Computed values

| formula | space group | theory | remark | result |
|---|---|---|---|---|
| tetragonal Ir2CoNiAl4 | P4mm | PBEsol | - | net spin moment 0.06 Bohr magnetons per atom |
| trigonal ZrTi4Se10 | P-3m1 | rev-vdW-DF2 | - | computed Eg 0.00 eV |
| cubic Sc2RuCu | Fm-3m | PBEsol | - | formation energy -0.44 eV atom⁻¹ |
| RbIF6 | R-3m | AM05 | doubtful | me* 5.09 m_e |